{"compound": "Au5Ag2Al", "space_group": "Pbam, #55", "method": "EAM (force field)", "bulk modulus [GPa]": 141}
{"compound": "24R-SiC", "system": "point defect Pd(Si) (site 6 of 8), x_Pd = 12.5%", "method": "PBEsol+DMFT", "largest lasting moment of a d shell in the paramagnet [μB]": 0.000, "largest instantaneous moment of a d shell [μB]": 1.009}
{"compound": "MoCr2", "space_group": "Fd-3m", "system": "neutral Mo vacancy, 24-atom cell", "method": "optB86b-vdW", "density of states within about 0.4 eV of the Fermi level [states/eV per atom]": 1.141}
{"compound": "Sc3Au2Cu", "space_group": "P4/mmm", "system": "(110) surface, 4.7 Å film", "method": "BLYP", "remark": "doubtful: it includes the strain energy of another functional's geometry", "surface energy [J/m2]": 1.06}